{"formula": "intermetallic Ti5MoCu2", "sg": "#139", "case": "(100) surface, 11.1 Å thin film", "xc": "r2SCAN+SOC", "workfunction [eV]": 4.24}
{"formula": "scandium aluminum indium silicide Sc4AlInSi4", "sg": "#83", "xc": "SevenNet-l3i5 (machine-learned potential)", "Voigt–Reuss–Hill shear modulus [GPa]": 40.36, "modulus of elasticity (Hill average) [GPa]": 105.3, "maximum zone-centre vibrational frequency of the computational cell [1/cm]": 401.0, "mixing enthalpy with respect to P4/mbm Sc2AlSi2 and P4/mbm Sc2InSi2 [meV/atom]": 2.269, "polycrystalline Poisson's ratio ν (Hill average)": 0.304, "longitudinal wave speed c_L in a polycrystal [km/s]": 6.008}
{"formula": "B3N2P", "sg": "C222", "case": "neutral N vacancy (site 3 of 3), 24-atom cell, from the pure elements", "xc": "HSE", "remark": "doubtful: it includes the strain energy of another functional's geometry", "defect formation enthalpy ΔH_f [eV]": 4.68}
{"formula": "intermetallic Cd2YAg", "sg": "#44", "xc": "SevenNet-0 (machine-learned potential)", "Voigt–Reuss–Hill shear modulus [GPa]": 10.00, "modulus of elasticity (Hill average) [GPa]": 28.47, "polycrystalline Poisson's ratio ν (Hill average)": 0.423, "longitudinal wave speed c_L in a polycrystal [km/s]": 3.103, "transverse elastic wave velocity in the polycrystal [km/s]": 1.132, "Debye temperature from elastic constants [K]": 135.7}
{"formula": "CdAl4P4Se", "sg": "#160", "case": "substitutional sulfur impurity at the selenium site, 1 of 4 replaced", "xc": "B3LYP", "calculated max. energy gap near E_F [eV]": 3.030, "calculated electronic gap between occupied and empty levels [eV]": 3.030}
{"formula": "intermetallic LaLuNi2Sn", "sg": "#65", "xc": "r²SCAN", "average volume per atom [Å³ per atom]": 20.4}
{"formula": "InAl3P2As2", "sg": "#8", "case": "(010) surface, 10.0 Å thin film", "xc": "r2SCAN+D3(BJ)", "surface formation energy [J/m²]": 1.00}
{"formula": "intermetallic MnPd6Bi", "sg": "#123", "case": "neutral missing bismuth atom, 32-atom simulation cell", "xc": "PBEsol+DMFT", "largest local d moment surviving at long times in the paramagnet [μB]": 4.214, "highest instantaneous on-site magnetic moment of the d electrons [μB]": 4.282}
{"formula": "francium gold selenide FrAuSe", "sg": "#63", "case": "(100) surface, 7.3 Å thin film", "xc": "sX-LDA", "remark": "doubtful: it includes the strain energy of another functional's geometry", "surface formation energy [J/m²]": 0.17}
{"formula": "Pd8GaGe2", "sg": "Immm", "case": "(001) surface, 11.6 Å film", "xc": "MS1", "remark": "doubtful: it includes the strain energy of another functional's geometry", "surface formation energy [J/m²]": 1.48}
{"formula": "Ba3HfTi2O9", "sg": "Amm2", "case": "N substituting for O (next to 2 Ti), 5.56% N", "xc": "GGA-PBEsol", "net spin magnetic moment per cell [μB]": 0.999, "maximum spin magnetic moment on a single atom [μB]": 0.494}
{"formula": "ZrTaNi2Ge4", "sg": "P4mm", "xc": "r²SCAN", "remark": "doubtful: a missing or small moment may come from starting with too little spin, or none", "DOS near E_F (about ±0.4 eV) [states/eV per atom]": 0.601}
{"formula": "In3GaSe3S", "case": "neutral sulfur-on-indium antisite (next to 1 Ga and 3 Se) in a sheet, 32-atom simulation cell", "xc": "r²SCAN", "calculated electronic gap between occupied and empty levels [eV]": 0.453}
{"formula": "intermetallic TiPt2Ga", "sg": "#59", "xc": "GGA-PBEsol", "DOS near E_F (about ±0.4 eV) [states/eV per atom]": 0.569}
{"formula": "intermetallic BaCa4Zn", "sg": "#123", "case": "neutral hydrogen interstitial, supercell size: 24 atoms, reference: pure elements", "xc": "HSE", "remark": "doubtful: it includes the strain energy of another functional's geometry", "defect formation enthalpy ΔH_f [eV]": -0.78}
{"formula": "G-phase MnAl12", "case": "substitutional cobalt impurity at the manganese site, 1 of 4 replaced", "xc": "GGA-PBEsol", "DOS near E_F (about ±0.4 eV) [states/eV per atom]": 0.311}
{"formula": "stannite Zn2CuGaS4", "xc": "PET-MAD-S 1.6+D3(BJ) (machine-learned potential)", "elastic stiffness coefficient c44 [GPa]": 46.28, "polycrystalline Poisson's ratio ν (Hill average)": 0.318, "longitudinal wave speed c_L in a polycrystal [km/s]": 5.319, "transverse elastic wave velocity in the polycrystal [km/s]": 2.746, "Debye temperature from elastic constants [K]": 344.3}
{"formula": "indium gallium aluminum selenide InGa2AlSe4", "sg": "#156", "case": "neutral gallium-on-indium antisite (next to 1 Ga and 3 Se), supercell size: 48 atoms, reference: pure elements", "xc": "PET-OMat-S+D3(BJ) (machine-learned potential)", "defect formation enthalpy ΔH_f [eV]": -0.30}
{"formula": "SnGe4SiN8", "sg": "#216", "xc": "r²SCAN", "a [angstrom]": 8.296}
{"formula": "WMoSi2", "sg": "P4mm", "case": "neutral Mo-on-W antisite, 32-atom cell, from the pure elements", "xc": "r2SCAN+SOC", "remark": "doubtful: it includes the strain energy of another functional's geometry", "defect formation enthalpy ΔH_f [eV]": -0.33}
{"formula": "zirconium tantalum silicide Zr2TaSi2", "sg": "#127", "case": "(100) surface, 13.7 Å thin film", "xc": "r2SCAN+SOC", "remark": "doubtful: it includes the strain energy of another functional's geometry", "surface formation energy [J/m²]": 2.70}
{"formula": "zirconium iridium silicide ZrIrSi", "sg": "#62", "case": "(100) surface, 6.5 Å thin film", "xc": "HISS+SOC", "calculated energy gap [eV]": 0.00, "experiment": "bulk ZrIrSi (C37 (Co2Si type), Pnma): band gap 0 eV (a metal, no gap)"}
{"formula": "intermetallic Ti2Ni", "sg": "#227", "case": "substitutional silver impurity at the titanium site (6-fold site), 1 of 16 replaced", "xc": "rMS-RPBEl", "remark": "doubtful: it includes the strain energy of another functional's geometry", "substitutional energy [eV]": 1.12}
{"formula": "CsAg2Br3", "sg": "Cmcm", "case": "S substituting for Br (4-fold site), 1 in 12", "xc": "r²SCAN", "a [angstrom]": 10.40, "unit-cell parameter b [angstrom]": 13.21, "c lattice constant [angstrom]": 5.912, "doped-site bond distance d_avg, averaged over the 4 nearest neighbours [angstrom]": 2.499, "relative variation of the volume per atom [%]": -2.773}